Simulation summary

GeHf2O8Ti (P2, no. 3), neutral Va_Hf center (site 2 of 2), simulation box of 36 atoms
functional: SCAN+rVV10
net spin moment of the cell: 4 μB
largest spin moment on one atom: 1.036 μB

AlGa3InN5 (Imm2, no. 44), neutral Va_In center, simulation box of 50 atoms
functional: LDA
net spin moment of the cell: 3.002 μB
largest spin moment on one atom: 0.441 μB

Br2SeSr2, Te_Br center in a sheet, 1 of 14 replaced
functional: GGA-PBEsol
net spin moment of the cell: 1 μB
largest spin moment on one atom: 0.600 μB

hafnon (HfO4Si), Re_Si center, 25% Re-doped
functional: PBEsol+SOC
net spin moment of the cell: 2.974 μB
largest spin moment on one atom: 2.096 μB
largest orbital moment on one atom, in size: 0.114 μB